Formula  Space group  System  Method  Result
Zr2Ge  -  (100) film, about 8 Å thick, with Si for the outermost Ge  GAM  calculated band gap 0.0 eV
Cd4Zn2SeS3Te2  Cm  -  Stillinger-Weber (force field)  shear sound speed (polycrystalline) 2.394 km s⁻¹; elastic Debye temperature θD 268.0 K
Y2CuSe  R-3m  Zr substituting for Y, 1 in 14  SOGGA  D(E) averaged from about 0.4 eV below to about 0.4 eV above EF 0.696 states/eV per atom
MgPd2Al2  P-1  -  AM05  D(E) averaged from about 0.4 eV below to about 0.4 eV above EF 0.361 states/eV per atom
InAlPSb  Pmm2  neutral P on the In site (P_In) (site 2 of 3), 24-atom cell, from the pure elements  GGA-PBEsol  energy of formation 1.7 eV
RuOsTe4  P2/m  -  GGA-PBEsol  bulk modulus B 129 GPa
Pb4SnS5  C2/m  -  SevenNet-l3i5 (machine-learned potential)  cell volume per atom 27 Å3/atom
WMo2SnS8  P3m1  -  MS0  D(E) averaged from about 0.4 eV below to about 0.4 eV above EF 0.050 states/eV per atom